DFT results

r²SCAN gives aluminum arsenide (AlAs) (F-43m) (under equibiaxial tensile strain in the (111) plane, relaxed along the normal) a biaxial modulus (at small strain) of 173 GPa.